| compound | system | method | r(Zn···Cl) of the scissile bond in the transition structure [Å] | rigid-slab imaginary frequency at the first-order saddle point, given as a positive number [1/cm] | net Bader charge of the adsorbate at the transition state [e] | ΔE_ZPE‡ for the forward reaction [eV] |
|---|---|---|---|---|---|---|
| surface reaction ZnCl2_ads → ZnCl_ads + Cl_ads on Ru(0001) with 15.7 × 10¹⁴ cm⁻² of preadsorbed Zn | 1.02 nm² cell | rev-vdW-DF2 | 2.56 | 30 | -0.56 | -0.01 |